Task: estimate the isotropic Eliashberg theory in PBEsol result for SrAlSn in #186.
Answer: superconducting transition temperature from isotropic Eliashberg theory 1.1 K

Q: What does r2SCAN+rVV10 give for K2Mg2H3F3 in #166?
A: The ΔEf is -1.99 eV per atom.